Computed values

Ta2OTe4Br10 (No. 2) by r2SCAN+rVV10 -> E_form -0.92 eV per atom
InRh3V2 (No. 123) by r²SCAN -> E_form -0.43 eV per atom
Ga4Cu3PtY2 (No. 115) by r²SCAN -> E_form -0.62 eV per atom
InIr5Mg6 (No. 65) by r²SCAN -> E_form -0.33 eV per atom